Computed values

[r2SCAN meta-GGA] an O dangling bond (backed by one Ge) with Cl in place of the O near the interface of GeO2 on Ge(001), 5.0 Å into the amorphous GeO2 from interface 2 (remark: one site in one model; not checked against measurements): passivation reaction energy (negative if exothermic) exchanging atoms with Cl2 molecules and O2 molecules (Fermi level at mid-gap of Ge) = -1.12 eV